{"compound": "TlRaCoF6", "space_group": "F-43m", "method": "r2SCAN+U", "E_form [eV per atom]": -2.82}